First-principles data

compound  space group  case  method  remark  result
CaLa2Ta2N6  I4/mmm  electrons  HSE06 + spin-orbit coupling  -  highest power factor over relaxation time (with a coefficient of at least 100 microvolt per K, 300 K) 6.3 ×10¹⁰ W/(m K² s)
MgGa2SiAs4  I-42m  holes  r2SCAN + spin-orbit coupling  -  highest power factor over relaxation time (with a coefficient of at least 100 microvolt per K, 300 K) 8.7 ×10¹⁰ W/(m K² s); highest power factor over relaxation time (with a coefficient of at least 100 microvolt per K, 600 K) 35 ×10¹⁰ W/(m K² s)
monoclinic Pt2Se3Te  C2/m  conduction-band electrons  r2SCAN + spin-orbit coupling  The undoped crystal's own electrons and holes change the coefficient by 10 μV/K or more up to 10¹⁹ per cm³ at 300 K, up to 10²⁰ at 600 K and up to 10²⁰ at 900 K, and the second set's often at heavier doping and lower temperature too. Those values hang on the gap, and on giving electrons and holes the same relaxation time. r2SCAN usually makes a gap too narrow. HSE06 gives these bands a gap of 0.30 eV  highest power factor over relaxation time (300 K) 14 ×10¹⁰ W/(m K² s); highest power factor over relaxation time (600 K) 41 ×10¹⁰ W/(m K² s); highest power factor over relaxation time (900 K) 61 ×10¹⁰ W/(m K² s)
triclinic Zn(AsF6)2 (zinc hexafluoroarsenate)  P-1  valence-band holes  HSE06 + spin-orbit coupling  The holes are so heavy that they may hop rather than move in bands, which the calculation assumes  highest power factor over relaxation time (300 K) 12 ×10¹⁰ W/(m K² s); highest power factor over relaxation time (600 K) 10 ×10¹⁰ W/(m K² s); highest power factor over relaxation time (900 K) 9.1 ×10¹⁰ W/(m K² s)
monoclinic O2ScSeY  P2_1/m  valence-band holes  r2SCAN + spin-orbit coupling  -  highest power factor over relaxation time (300 K) 11 ×10¹⁰ W/(m K² s); highest power factor over relaxation time (600 K) 25 ×10¹⁰ W/(m K² s); highest power factor over relaxation time (900 K) 36 ×10¹⁰ W/(m K² s)
rhombohedral Ga2MgS2Se2  R-3m  conduction-band electrons  HSE06 + spin-orbit coupling  -  highest power factor over relaxation time (with a coefficient of at least 100 microvolt per K, 300 K) 1.9 ×10¹⁰ W/(m K² s); highest power factor over relaxation time (with a coefficient of at least 100 microvolt per K, 600 K) 5.3 ×10¹⁰ W/(m K² s)
cubic Mg4SSe3  Pm-3m  conduction-band electrons  HSE06 + spin-orbit coupling  -  highest power factor over relaxation time (with a coefficient of at least 100 microvolt per K, 300 K) 2.4 ×10¹⁰ W/(m K² s); highest power factor over relaxation time (with a coefficient of at least 100 microvolt per K, 600 K) 16 ×10¹⁰ W/(m K² s)
Bi2S6O21  P-1  holes  r2SCAN + spin-orbit coupling  The holes are so heavy that they may hop rather than move in bands, which the calculation assumes  highest power factor over relaxation time (300 K) 0.74 ×10¹⁰ W/(m K² s); highest power factor over relaxation time (600 K) 1.3 ×10¹⁰ W/(m K² s); highest power factor over relaxation time (900 K) 1.6 ×10¹⁰ W/(m K² s)
trigonal Ba2CaO3  P-3m1  valence-band holes  r2SCAN + spin-orbit coupling  -  highest power factor over relaxation time (300 K) 25 ×10¹⁰ W/(m K² s); highest power factor over relaxation time (600 K) 41 ×10¹⁰ W/(m K² s); highest power factor over relaxation time (900 K) 45 ×10¹⁰ W/(m K² s)
CaZnAsF  P4/nmm  holes  HSE06 + spin-orbit coupling  -  highest power factor over relaxation time (300 K) 35 ×10¹⁰ W/(m K² s); highest power factor over relaxation time (600 K) 71 ×10¹⁰ W/(m K² s); highest power factor over relaxation time (900 K) 100 ×10¹⁰ W/(m K² s)
orthorhombic O5Sn2Zn  Cmcm  conduction-band electrons  r2SCAN + spin-orbit coupling  -  highest power factor over relaxation time (300 K) 2.0 ×10¹⁰ W/(m K² s); highest power factor over relaxation time (600 K) 5.7 ×10¹⁰ W/(m K² s); highest power factor over relaxation time (900 K) 10 ×10¹⁰ W/(m K² s)
In2Se2S  C2/m  electrons  HSE06 + spin-orbit coupling  -  highest power factor over relaxation time (300 K) 6.1 ×10¹⁰ W/(m K² s); highest power factor over relaxation time (600 K) 17 ×10¹⁰ W/(m K² s); highest power factor over relaxation time (900 K) 32 ×10¹⁰ W/(m K² s)